Computed values

We ran DFT (r2SCAN) on a complex of an oxygen-on-nitrogen antisite defect and interstitial hydrogen (O_N–H_i) in Si2N2O (#36) (q = 0) and found that its Bader charge of O (one atom 4.1 Å from the defect's centre) is -1.64 e, its Bader charge of O (one atom 4.3 Å from the defect's centre) is -1.64 e, its Bader charge of N (one atom 4.6 Å from the defect's centre) is -2.31 e, its Bader charge of N (one atom 4.7 Å from the defect's centre) is -2.31 e and its Bader charge of Si (one atom 5.1 Å from the defect's centre) is 3.13 e.

We ran r²SCAN with a full core hole on an O atom (neighbours Ga at 1.90 Å (which has 4 O), Zn at 2.04 Å (5 O), Zn at 2.12 Å (5 O), In at 2.17 Å (6 O)) in amorphous InGaZnO4 (no defects, quench #5, broadening = 1 eV, energy calibrated to expt. ZnO peak) (remark: not checked against measurements; a learned potential made the glass) and found that its peak cross-section of the O K-edge absorption (1st of 3 peaks) is 1.26 Mb, its peak cross-section of the O K-edge absorption (2nd of 3 peaks) is 0.79 Mb and its peak cross-section of the O K-edge absorption (3rd of 3 peaks) is 0.66 Mb.

We ran r²SCAN molecular dynamics on one impact of a neutral 15 eV Ar atom on rearranged form of amorphous SiO2 with F (incident along the normal, aimed at a point 0.1 Å from the middle of the widest gap between the top atoms, on a line that passes 1.84 Å from F 0.5 Å below the top and 1.56 Å from O 1.2 Å below the top, slab at 0 K, depths below the host's highest atom, negative above it) (remark: one trajectory, not a mean; a learned potential made the glass) and found that its depth of the projectile (at 53 fs) is 1.50 Å, its depth of the projectile (at 63 fs) is 2.01 Å, its depth of the projectile (at 72.7 fs) is 2.36 Å, its depth of the projectile (at 133.5 fs) is 2.05 Å, its depth of the projectile (at 234.5 fs) is 1.30 Å and its depth of the projectile (at 354.5 fs) is 0.30 Å.

When the product complex of the gas-phase reaction Hf(CH3O)(MeCp)2(CH3) + Si(NH2)4 → Hf(MeCp)2(CH3)(NH2) + Si(NH2)3(OCH3) (singlet; second reactant: a molecular model of an amino group; surface modeled: silicon nitride) is calculated with r²SCAN-D4//ωB97X-D3(BJ) (remark: not checked against measurements), the enthalpy at 298 K relative to the separated reactants is -15.4 kJ/mol.

When the gas-phase electron-impact dissociative ionization PH2(NH2) + e⁻ → H⁺ + PH(NH2) + 2e⁻ is calculated with PBE0-D3(BJ)//ωB97X-D3(BJ) (remark: not checked against measurements; a structure keeps a stray imaginary mode), the thermochemical threshold energy at 0 K is 16.67 eV.

We ran r²SCAN molecular dynamics on one impact of a neutral 25 eV Ar atom on F/Si(100) at a coverage of 13.5 atoms/nm² (starting from the clean p(2×2) buckled-dimer surface) (incident along the normal, aimed at a point 0.1 Å from the middle of the widest gap between the top atoms, on a line that passes 1.44 Å from F 0.5 Å below the top and 0.89 Å from Si 3.5 Å below the top, slab at 0 K, depths below the host's highest atom, negative above it) (remark: one trajectory, not a mean) and found that its distance from the projectile to its nearest atom (at 1.2 fs) is 3.25 Å, its distance from the projectile to its nearest atom (at 7.1 fs) is 2.89 Å, its distance from the projectile to its nearest atom (at 13 fs) is 2.65 Å, its distance from the projectile to its nearest atom (at 19 fs) is 2.15 Å, its distance from the projectile to its nearest atom (at 25.2 fs) is 1.85 Å and its distance from the projectile to its nearest atom (at 31.9 fs) is 1.96 Å.

When a neutral As atom interacting with a neutral Lu atom in vacuum (lowest electronic state found, positive when Lu carries the partial positive charge) is calculated with scalar-relativistic r²SCAN, the dipole moment (0.35 Å apart) is -0.93 D, the dipole moment (0.4 Å apart) is 1.22 D, the dipole moment (0.45 Å apart) is 2.57 D, the dipole moment (0.5 Å apart) is 2.87 D, the dipole moment (0.6 Å apart) is 4.26 D and the dipole moment (0.7 Å apart) is 4.44 D.

We ran r²SCAN+rVV10//rev-vdW-DF2 on the splitting of surface-bound AlF into adsorbed aluminum and fluorine atoms on W(110) (remark: the same calculation in rev-vdW-DF2 missed its lab check) and found that its activation barrier from the adsorbed reactant is 1.22 eV and its energy of the transition state relative to the gas-phase reactant is -1.99 eV.